Crystal  Case  Theory  Remark  PL FWHM (0 K, electron capture, initial charge +1) [eV]
monoclinic hafnium oxide  missing O atom (v_{O}), on O bonded to 4 Hf at 2.20 Å on average, magnetization 1 μB per cell at charge +1 and 0 μB per cell at charge 0, not the lowest-energy form at charge +1  hybrid DFT (HSE06)  such values missed their lab check  0.48